The etch step (*Si)2(*SiH)GeH + H2O2(g) → (*Si)(*SiH)GeH(OH) + *Si(OH) (H2O2 breaking the Ge-Si back bond; Ge in place of the reacting Si atom) on Si(100)-(2×1) passivated with one H per dimer atom (two per dimer) (1.18 nm² cell) was studied in rev-vdW-DF2//r²SCAN+rVV10 (remark: not checked against measurements), where its adsorption energy before reaction (negative if bound) equals -0.27 eV and its reaction energy (from the separated reactants to the product) equals -3.28 eV.
The etch step (*O)3SiF + HCOOH(g) → (*O)2SiF(OCHO) + *OH (HCOOH breaking the Si-O back bond) on noncrystalline SiO₂ surface with 4.1 OH per 100 Å² (at the Si that starts bonded to F at 1.59, O at 1.60, O at 1.61 and O at 1.63 Å, whose 1.63 Å bond breaks, 1.45 nm² cell) was studied in r²SCAN+rVV10 (remark: not checked against measurements; one patch of a glass that a learned potential made; one site of one small amorphous model; the reference surface relaxed to a lower form; the surface is metastable, as it has a lower form), where its adsorption energy before reaction (negative if bound) equals -0.85 eV, its reaction energy (from the separated reactants to the product) equals -0.90 eV and its reaction energy (from the separated reactants to the product, at the best site found) equals -1.13 eV.